First-principles data

Compound; Space group; Case; Theory; Result; experiment
magnesium zinc oxide (Mg5Zn3O8); #166; aluminum on the magnesium site (site 1 of 3), 20% Al doping; r2SCAN; "a-axis length 3.025 Å; unit-cell parameter c 59.53 Å; average distance from the dopant site to its 6 nearest neighbors 2.029 Å; relative change in mean atomic volume 3.925 %"; -
WInO4F; #12; phosphorus on the oxygen site (site 1 of 3), 1 out of 16; HSE06; "a-axis length 9.146 Å; lattice parameter b 7.167 Å; unit-cell parameter c 9.160 Å; avg. dopant–NN distance 2.358 Å; relative change in mean atomic volume 1.917 %"; -
HfIrCoAl intermetallic; #216; -; r2SCAN; a-axis length 6.190 Å; -
famatinite-type Cu3AsSe4; -; -; r2SCAN; "a-axis length 5.564 Å; unit-cell parameter c 11.06 Å"; a = 5.57, c = 10.957 Å (298 K)